Simulation summary

Within r2SCAN, Mg2Si5N8 [Cc, no. 9] is found to have an average electron effective mass of 0.44 m_e. RbCd2ScBr8 [C2/m, no. 12] was studied in r2SCAN+rVV10, where its average electron effective mass equals 1.40 m_e.